amorphous Al0.6Pr0.4O1.5 on GaN
functional: r2SCAN with hybrid band edges
remark: a learned potential made the glass; 4f levels left out
hole barrier: 1.15 eV

single-layer BiOCl contacted by RhTe2
functional: r2SCAN+rVV10 with HSE06 band edges
remark: this method failed a lab check: a barrier's change between two contacts, against spectra
hole barrier: 3.08 eV

CoNb/a-ZrO2 interface
functional: r2SCAN with HSE06 band edges
remark: a learned potential made the glass; doubtful
hole barrier: 3.95 eV

Ge4As2Te7(0001) [R-3m] contacted by HoRh(111) [Pm-3m]
functional: r2SCAN+rVV10 with HSE06 band edges
remark: this method failed a lab check: a barrier's change between two metals on one substrate; 4f levels left out
hole barrier: -0.234 eV

Ir3Ag on amorphous Al2O3
functional: r2SCAN with HSE06 band edges
remark: a learned potential made the glass; doubtful
hole barrier: 3.89 eV

CsPbBr3(100) [Pm-3m] contacted by SrHg(100) [Pm-3m]
functional: r2SCAN+rVV10 with HSE06 band edges
remark: this method failed a lab check: a barrier's change between two metals on one substrate
hole barrier: 1.15 eV

Cr3Zr on amorphous HfO2
functional: r2SCAN with HSE06 band edges
remark: a learned potential made the glass; doubtful
hole barrier: 4.19 eV

a-Zr0.9Sc0.1O1.95/GaN gate stack
functional: r2SCAN with hybrid band edges
remark: a learned potential made the glass
hole barrier: 1.15 eV

Fe3Os/a-HfO2 interface
functional: r2SCAN with HSE06 band edges
remark: a learned potential made the glass; doubtful
hole barrier: 3.60 eV

BiIn/a-SiO2 interface
functional: r2SCAN with HSE06 band edges
remark: a learned potential made the glass; doubtful
hole barrier: 5.16 eV

HfMn/a-HfO2 interface
functional: r2SCAN with HSE06 band edges
remark: a learned potential made the glass; doubtful
hole barrier: 4.28 eV

PtSr on amorphous Al2O3
functional: r2SCAN with HSE06 band edges
remark: a learned potential made the glass; doubtful
hole barrier: 5.01 eV

CoSc/a-HfO2 interface
functional: r2SCAN with HSE06 band edges
remark: a learned potential made the glass; doubtful
hole barrier: 4.50 eV

Pt3Ta/a-SiO2 interface
functional: r2SCAN with HSE06 band edges
remark: a learned potential made the glass; doubtful
hole barrier: 4.46 eV

a-La0.7Si0.3O1.65/4H-SiC gate stack
functional: r2SCAN with hybrid band edges
remark: a learned potential made the glass
hole barrier: 1.40 eV

TlBiS2(10-14) [R-3m] contacted by Ag(110) [Fm-3m]
functional: r2SCAN+rVV10 with HSE06 band edges
remark: this method failed a lab check: a barrier's change between two metals on one substrate
hole barrier: 0.768 eV